Computed values

Q: What does PBEsol on r²SCAN+rVV10 geometries give for a free-standing (-111) slab of monoclinic (P21/c) ZrO2 with 6 cation layers (2×1 in-plane supercell, bare slab, 2 La replacing Zr plus 1 O vacancy in a 89 Å² cell, dopants in the topmost cation layer) (remark: not checked against measurements)?
A: The La dopant formation energy with hexagonal La2O3 as source and monoclinic ZrO2 as sink is -0.706 eV per La and the doping-induced change in the vacuum level difference (dopant-side surface minus opposite surface) is -0.73 eV.

Task: estimate the r²SCAN+rVV10 result for an isolated AlN(10-10) slab of 6 cation planes built from the P6_3mc wurtzite phase (1 La (on Al) per 92 Å² 3×2 cell, clean faces, dopants at the film centre) (remark: not checked against measurements).
Answer: solution energy (taking up rock-salt LaN and giving off wurtzite AlN) 3.036 eV per La and magnitude of the change in the vacuum-level step ΔE_vac due to doping 0.11 eV